Calculated properties

[r²SCAN] Ba23Sr6CuO30 in P1 (remark: the magnetic order is undecided): magnetization M = 0.02 μ_B/atom
[r²SCAN] La2MgO2 in I4/mmm: magnetization M = 0.00 μ_B/atom
[r²SCAN] GeO6Zr2 in C2/c: modulus of elasticity in shear = 63 GPa, Young's modulus = 172 GPa
[HSE06] AlBaGeN3 in Pmc21: theoretical VBM–CBM gap = 3.45 eV
[r²SCAN] NaSb2Ta6W7 in P4/mmm: modulus of elasticity in shear = 51 GPa, Young's modulus = 138 GPa
[LDA] BNbPt7(001) in P4/mcc: surface energy γ = 1.67 J m-2
[r²SCAN] CuNi2Sc2Sn3Zr in Imm2: enthalpy of formation = -0.66 eV per atom
[r²SCAN] Ga4O15Si3SnZn(001) in P21/m: ionization potential (IP) = 8.14 eV
[r2SCAN+rVV10] MgPdTe in F-43m: enthalpy of formation = -0.73 eV per atom
[PBEsol] GaIr4 in I4/mmm: D_calc = 19.92 g/cc, formation energy with respect to competing phases = 68 meV atom⁻¹, N(EF) = 0.67 per eV per atom
[r²SCAN] B6BaNaSe(100) in C2221: surface energy γ = 0.23 J m-2
[r²SCAN] Ce2O4Sr in Cc: incompressibility = 97 GPa
[r2SCAN+rVV10] Hg11RuTe4S8 in P1: enthalpy of formation = -0.12 eV per atom
[r2SCAN+rVV10] NdRu2Si in Cmcm: volume = 18.4 Å3/atom
[r²SCAN] Ba6CaNi2O18W3 in P-3m1: D_calc = 7.14 g/cc, formation energy with respect to competing phases = 18 meV atom⁻¹, cohesive energy = 6.04 eV per atom
[the study of doping limits (r2SCAN+rVV10, against HSE06's band edges)] Li3NaSe3TeTi in P21: n-type doping limit below the conduction band minimum = 0.97 eV, p-type Fermi-level pinning energy above the valence-band maximum = 1.00 eV, lower of the n-type and p-type doping limits = 0.97 eV